{"formula": "B2AlSb3", "sg": "I-4m2", "xc": "HSE06@PBE", "calculated energy band gap [eV]": 0.8}
{"formula": "InBNAs", "sg": "P3m1", "xc": "SCAN", "calculated energy band gap [eV]": 0.0}
{"formula": "B6N5As", "sg": "Cm", "xc": "optB86b-vdW", "calculated energy band gap [eV]": 0.6}
{"formula": "HfRh3", "sg": "Pm-3m", "case": "at 8 GPa", "xc": "SCAN", "calculated energy band gap [eV]": 0.0, "measured": "HfRh3 (Cu3Au type, Pm-3m) at ambient pressure: band gap = 0 eV (a metal, no gap)"}